Relaxed structures from a DFT study of CHCHCHCHCCH2C adsorbed on Ir(100)

They can include metastable forms and reference structures, such as a clean host or a free molecule. Learned potentials proposed many of the starting structures, and made any amorphous part.

A slab (C7H6Ir80), relaxed in rev-vdW-DF2 with the first 48 atoms held:
93
Lattice="10.9144 0 0 0 10.9144 0 0 0 25" pbc="T T F"
Ir 0 0 6
Ir 2.729 0 6
Ir 5.457 0 6
Ir 8.186 0 6
Ir 0 2.729 6
Ir 2.729 2.729 6
Ir 5.457 2.729 6
Ir 8.186 2.729 6
Ir 0 5.457 6
Ir 2.729 5.457 6
Ir 5.457 5.457 6
Ir 8.186 5.457 6
Ir 0 8.186 6
Ir 2.729 8.186 6
Ir 5.457 8.186 6
Ir 8.186 8.186 6
Ir 1.364 1.364 7.929
Ir 4.093 1.364 7.929
Ir 6.822 1.364 7.929
Ir 9.55 1.364 7.929
Ir 1.364 4.093 7.929
Ir 4.093 4.093 7.929
Ir 6.822 4.093 7.929
Ir 9.55 4.093 7.929
Ir 1.364 6.822 7.929
Ir 4.093 6.822 7.929
Ir 6.822 6.822 7.929
Ir 9.55 6.822 7.929
Ir 1.364 9.55 7.929
Ir 4.093 9.55 7.929
Ir 6.822 9.55 7.929
Ir 9.55 9.55 7.929
Ir 0 0 9.859
Ir 2.729 0 9.859
Ir 5.457 0 9.859
Ir 8.186 0 9.859
Ir 0 2.729 9.859
Ir 2.729 2.729 9.859
Ir 5.457 2.729 9.859
Ir 8.186 2.729 9.859
Ir 0 5.457 9.859
Ir 2.729 5.457 9.859
Ir 5.457 5.457 9.859
Ir 8.186 5.457 9.859
Ir 0 8.186 9.859
Ir 2.729 8.186 9.859
Ir 5.457 8.186 9.859
Ir 8.186 8.186 9.859
Ir 1.366 1.364 11.813
Ir 4.088 1.357 11.825
Ir 6.806 1.358 11.797
Ir 9.552 1.373 11.825
Ir 1.372 4.077 11.814
Ir 4.094 4.082 11.81
Ir 6.814 4.088 11.806
Ir 9.556 4.094 11.801
Ir 1.386 6.831 11.791
Ir 4.105 6.827 11.81
Ir 6.821 6.821 11.815
Ir 9.545 6.827 11.81
Ir 6.83 9.546 11.836
Ir 9.545 9.543 11.834
Ir 4.094 9.555 11.828
Ir 1.344 9.551 11.855
Ir 2.716 0.009 13.647
Ir 5.468 0.005 13.641
Ir 2.715 2.729 13.642
Ir 5.458 2.726 13.634
Ir 5.452 5.45 13.635
Ir 0.048 5.476 13.599
Ir 2.756 5.453 13.624
Ir 2.751 8.177 13.64
Ir 5.467 8.178 13.641
Ir 8.18 2.747 13.676
Ir 10.863 2.788 13.744
Ir 8.194 5.427 13.661
Ir 8.149 8.121 13.739
Ir 0.078 8.157 13.748
Ir 8.158 10.905 13.747
Ir 0.015 0.012 13.778
C 9.529 10.472 15.03
C 9.446 3.349 15.218
C 9.463 8.137 15.318
C 9.167 4.806 15.498
C 10.393 5.665 15.615
C 10.391 7.136 15.763
H 9.412 2.662 16.081
C 9.461 9.456 16.119
H 0.287 5.206 16.205
H 8.394 4.972 16.272
H 0.212 7.489 16.498
H 8.532 9.542 16.709
H 10.328 9.513 16.802

A slab (C7H6Ir80), relaxed in rev-vdW-DF2 with the first 48 atoms held:
93
Lattice="10.9144 0 0 0 10.9144 0 0 0 25" pbc="T T F"
Ir 0 0 6
Ir 2.729 0 6
Ir 5.457 0 6
Ir 8.186 0 6
Ir 0 2.729 6
Ir 2.729 2.729 6
Ir 5.457 2.729 6
Ir 8.186 2.729 6
Ir 0 5.457 6
Ir 2.729 5.457 6
Ir 5.457 5.457 6
Ir 8.186 5.457 6
Ir 0 8.186 6
Ir 2.729 8.186 6
Ir 5.457 8.186 6
Ir 8.186 8.186 6
Ir 1.364 1.364 7.929
Ir 4.093 1.364 7.929
Ir 6.822 1.364 7.929
Ir 9.55 1.364 7.929
Ir 1.364 4.093 7.929
Ir 4.093 4.093 7.929
Ir 6.822 4.093 7.929
Ir 9.55 4.093 7.929
Ir 1.364 6.822 7.929
Ir 4.093 6.822 7.929
Ir 6.822 6.822 7.929
Ir 9.55 6.822 7.929
Ir 1.364 9.55 7.929
Ir 4.093 9.55 7.929
Ir 6.822 9.55 7.929
Ir 9.55 9.55 7.929
Ir 0 0 9.859
Ir 2.729 0 9.859
Ir 5.457 0 9.859
Ir 8.186 0 9.859
Ir 0 2.729 9.859
Ir 2.729 2.729 9.859
Ir 5.457 2.729 9.859
Ir 8.186 2.729 9.859
Ir 0 5.457 9.859
Ir 2.729 5.457 9.859
Ir 5.457 5.457 9.859
Ir 8.186 5.457 9.859
Ir 0 8.186 9.859
Ir 2.729 8.186 9.859
Ir 5.457 8.186 9.859
Ir 8.186 8.186 9.859
Ir 1.363 1.353 11.81
Ir 4.086 1.359 11.823
Ir 6.827 1.361 11.812
Ir 9.555 1.37 11.819
Ir 1.365 4.081 11.823
Ir 4.084 4.095 11.823
Ir 6.804 4.104 11.845
Ir 9.545 4.086 11.824
Ir 1.361 6.823 11.8
Ir 4.091 6.825 11.809
Ir 6.821 6.843 11.814
Ir 9.55 6.815 11.8
Ir 1.376 9.549 11.819
Ir 6.823 9.549 11.819
Ir 4.095 9.553 11.815
Ir 9.557 9.56 11.801
Ir 0.009 0.002 13.64
Ir 8.204 0.003 13.634
Ir 0.013 2.721 13.641
Ir 8.179 2.725 13.643
Ir 8.203 5.467 13.637
Ir 10.912 5.455 13.632
Ir 8.22 8.192 13.63
Ir 10.88 8.185 13.623
Ir 5.499 0.021 13.687
Ir 2.671 5.484 13.696
Ir 5.524 5.481 13.714
Ir 2.593 8.172 13.688
Ir 5.556 8.196 13.702
Ir 2.744 10.881 13.736
Ir 2.708 2.736 13.764
Ir 5.471 2.744 13.762
C 4.091 3.209 15.029
C 4.009 5.535 15.248
C 4.131 8.063 15.268
C 4.123 10.611 15.264
H 2.884 8.084 15.416
C 4.683 6.749 15.639
C 4.734 9.336 15.627
H 4.167 0.481 16.031
C 4.079 4.264 16.099
H 5.428 6.717 16.444
H 5.505 9.344 16.407
H 4.991 4.24 16.724
H 3.19 4.182 16.75

A slab (C7H6Ir80), relaxed in rev-vdW-DF2 with the first 48 atoms held:
93
Lattice="10.9144 0 0 0 10.9144 0 0 0 25" pbc="T T F"
Ir 0 0 6
Ir 2.729 0 6
Ir 5.457 0 6
Ir 8.186 0 6
Ir 0 2.729 6
Ir 2.729 2.729 6
Ir 5.457 2.729 6
Ir 8.186 2.729 6
Ir 0 5.457 6
Ir 2.729 5.457 6
Ir 5.457 5.457 6
Ir 8.186 5.457 6
Ir 0 8.186 6
Ir 2.729 8.186 6
Ir 5.457 8.186 6
Ir 8.186 8.186 6
Ir 1.364 1.364 7.929
Ir 4.093 1.364 7.929
Ir 6.822 1.364 7.929
Ir 9.55 1.364 7.929
Ir 1.364 4.093 7.929
Ir 4.093 4.093 7.929
Ir 6.822 4.093 7.929
Ir 9.55 4.093 7.929
Ir 1.364 6.822 7.929
Ir 4.093 6.822 7.929
Ir 6.822 6.822 7.929
Ir 9.55 6.822 7.929
Ir 1.364 9.55 7.929
Ir 4.093 9.55 7.929
Ir 6.822 9.55 7.929
Ir 9.55 9.55 7.929
Ir 0 0 9.859
Ir 2.729 0 9.859
Ir 5.457 0 9.859
Ir 8.186 0 9.859
Ir 0 2.729 9.859
Ir 2.729 2.729 9.859
Ir 5.457 2.729 9.859
Ir 8.186 2.729 9.859
Ir 0 5.457 9.859
Ir 2.729 5.457 9.859
Ir 5.457 5.457 9.859
Ir 8.186 5.457 9.859
Ir 0 8.186 9.859
Ir 2.729 8.186 9.859
Ir 5.457 8.186 9.859
Ir 8.186 8.186 9.859
Ir 4.092 1.346 11.808
Ir 1.369 1.365 11.835
Ir 6.829 1.363 11.805
Ir 9.57 1.375 11.838
Ir 1.373 4.075 11.799
Ir 4.101 4.075 11.805
Ir 6.817 4.101 11.819
Ir 9.541 4.078 11.812
Ir 1.361 6.834 11.79
Ir 4.092 6.824 11.828
Ir 6.817 6.825 11.836
Ir 9.545 6.837 11.826
Ir 4.097 9.539 11.81
Ir 6.824 9.536 11.815
Ir 1.36 9.556 11.814
Ir 9.539 9.565 11.804
Ir 8.186 0.001 13.636
Ir 5.512 2.678 13.631
Ir 8.189 2.727 13.64
Ir 10.894 5.436 13.618
Ir 8.177 5.455 13.64
Ir 5.441 8.189 13.649
Ir 8.19 8.192 13.642
Ir 2.738 10.886 13.635
Ir 5.463 10.897 13.631
Ir 10.911 10.913 13.647
Ir 2.758 2.665 13.717
Ir 0.034 2.762 13.72
Ir 2.737 5.441 13.741
Ir 5.417 5.404 13.72
Ir 2.718 8.165 13.777
Ir 10.894 8.192 13.76
C 1.327 7.606 15.019
C 4.066 4.902 15.233
C 1.256 5.258 15.204
C 3.714 3.495 15.56
C 1.131 3.862 15.681
C 2.344 3.046 15.802
H 4.471 2.873 16.065
H 4.165 5.578 16.101
C 1.24 6.523 16.076
H 2.233 2.112 16.36
H 0.337 3.643 16.41
H 0.312 6.605 16.67
H 2.107 6.547 16.765

A slab (C7H6Ir80), relaxed in rev-vdW-DF2 with the first 48 atoms held:
93
Lattice="10.9144 0 0 0 10.9144 0 0 0 25" pbc="T T F"
Ir 0 0 6
Ir 2.729 0 6
Ir 5.457 0 6
Ir 8.186 0 6
Ir 0 2.729 6
Ir 2.729 2.729 6
Ir 5.457 2.729 6
Ir 8.186 2.729 6
Ir 0 5.457 6
Ir 2.729 5.457 6
Ir 5.457 5.457 6
Ir 8.186 5.457 6
Ir 0 8.186 6
Ir 2.729 8.186 6
Ir 5.457 8.186 6
Ir 8.186 8.186 6
Ir 1.364 1.364 7.929
Ir 4.093 1.364 7.929
Ir 6.822 1.364 7.929
Ir 9.55 1.364 7.929
Ir 1.364 4.093 7.929
Ir 4.093 4.093 7.929
Ir 6.822 4.093 7.929
Ir 9.55 4.093 7.929
Ir 1.364 6.822 7.929
Ir 4.093 6.822 7.929
Ir 6.822 6.822 7.929
Ir 9.55 6.822 7.929
Ir 1.364 9.55 7.929
Ir 4.093 9.55 7.929
Ir 6.822 9.55 7.929
Ir 9.55 9.55 7.929
Ir 0 0 9.859
Ir 2.729 0 9.859
Ir 5.457 0 9.859
Ir 8.186 0 9.859
Ir 0 2.729 9.859
Ir 2.729 2.729 9.859
Ir 5.457 2.729 9.859
Ir 8.186 2.729 9.859
Ir 0 5.457 9.859
Ir 2.729 5.457 9.859
Ir 5.457 5.457 9.859
Ir 8.186 5.457 9.859
Ir 0 8.186 9.859
Ir 2.729 8.186 9.859
Ir 5.457 8.186 9.859
Ir 8.186 8.186 9.859
Ir 1.374 1.356 11.815
Ir 4.096 1.359 11.799
Ir 6.818 1.363 11.811
Ir 9.549 1.356 11.819
Ir 1.364 4.097 11.813
Ir 4.093 4.105 11.8
Ir 6.816 4.09 11.802
Ir 9.555 4.089 11.813
Ir 1.349 6.83 11.843
Ir 4.091 6.826 11.829
Ir 6.84 6.813 11.848
Ir 9.555 6.816 11.834
Ir 4.092 9.534 11.807
Ir 6.816 9.55 11.796
Ir 1.363 9.567 11.814
Ir 9.554 9.556 11.815
Ir 5.456 0 13.628
Ir 2.77 2.732 13.621
Ir 5.445 2.723 13.627
Ir 5.437 5.444 13.637
Ir 2.723 5.457 13.64
Ir 2.716 8.199 13.642
Ir 5.466 8.195 13.64
Ir 2.754 10.908 13.626
Ir 8.158 10.904 13.627
Ir 10.884 0.013 13.734
Ir 8.191 2.705 13.654
Ir 0.076 2.776 13.698
Ir 0.025 5.419 13.738
Ir 8.109 5.421 13.746
Ir 0.014 8.213 13.757
Ir 8.161 8.194 13.765
C 9.549 7.762 15.03
C 0.089 1.289 15.319
C 9.602 5.443 15.315
C 8.915 2.926 15.625
C 10.342 2.495 15.737
C 8.701 4.397 15.732
H 1.018 1.111 15.88
C 9.586 6.751 16.124
H 8.214 2.352 16.252
H 7.922 4.692 16.448
H 0.006 3.084 16.465
H 10.499 6.834 16.739
H 8.699 6.809 16.781

A slab (C7H6Ir80), relaxed in rev-vdW-DF2 with the first 48 atoms held:
93
Lattice="10.9144 0 0 0 10.9144 0 0 0 25" pbc="T T F"
Ir 0 0 6
Ir 2.729 0 6
Ir 5.457 0 6
Ir 8.186 0 6
Ir 0 2.729 6
Ir 2.729 2.729 6
Ir 5.457 2.729 6
Ir 8.186 2.729 6
Ir 0 5.457 6
Ir 2.729 5.457 6
Ir 5.457 5.457 6
Ir 8.186 5.457 6
Ir 0 8.186 6
Ir 2.729 8.186 6
Ir 5.457 8.186 6
Ir 8.186 8.186 6
Ir 1.364 1.364 7.929
Ir 4.093 1.364 7.929
Ir 6.822 1.364 7.929
Ir 9.55 1.364 7.929
Ir 1.364 4.093 7.929
Ir 4.093 4.093 7.929
Ir 6.822 4.093 7.929
Ir 9.55 4.093 7.929
Ir 1.364 6.822 7.929
Ir 4.093 6.822 7.929
Ir 6.822 6.822 7.929
Ir 9.55 6.822 7.929
Ir 1.364 9.55 7.929
Ir 4.093 9.55 7.929
Ir 6.822 9.55 7.929
Ir 9.55 9.55 7.929
Ir 0 0 9.859
Ir 2.729 0 9.859
Ir 5.457 0 9.859
Ir 8.186 0 9.859
Ir 0 2.729 9.859
Ir 2.729 2.729 9.859
Ir 5.457 2.729 9.859
Ir 8.186 2.729 9.859
Ir 0 5.457 9.859
Ir 2.729 5.457 9.859
Ir 5.457 5.457 9.859
Ir 8.186 5.457 9.859
Ir 0 8.186 9.859
Ir 2.729 8.186 9.859
Ir 5.457 8.186 9.859
Ir 8.186 8.186 9.859
Ir 1.375 1.371 11.833
Ir 4.09 1.372 11.836
Ir 6.803 1.37 11.848
Ir 9.553 1.361 11.824
Ir 1.376 4.097 11.814
Ir 4.096 4.087 11.817
Ir 6.825 4.096 11.802
Ir 9.557 4.085 11.803
Ir 1.363 6.828 11.805
Ir 4.092 6.817 11.806
Ir 6.827 6.831 11.805
Ir 9.553 6.833 11.805
Ir 1.35 9.55 11.793
Ir 4.091 9.539 11.821
Ir 6.829 9.553 11.803
Ir 9.547 9.556 11.82
Ir 0.007 2.729 13.641
Ir 8.212 2.735 13.637
Ir 8.212 5.463 13.618
Ir 10.883 5.464 13.622
Ir 0.007 8.192 13.633
Ir 8.181 8.188 13.635
Ir 0.013 10.909 13.636
Ir 8.176 10.908 13.641
Ir 2.702 2.775 13.744
Ir 2.592 5.451 13.699
Ir 5.554 5.461 13.679
Ir 2.738 8.161 13.706
Ir 5.449 8.164 13.703
Ir 2.698 10.905 13.739
Ir 5.551 2.751 13.766
Ir 5.478 10.903 13.77
C 4.068 0.4 15.024
C 4.067 6.013 15.191
C 4.094 7.5 15.165
C 4.019 2.723 15.329
H 2.946 5.51 15.437
C 5.093 5.132 15.728
C 5.006 3.664 15.8
C 3.985 1.398 16.122
H 4.115 8.043 16.123
H 5.845 5.579 16.386
H 5.696 3.256 16.55
H 3.042 1.318 16.69
H 4.837 1.326 16.822
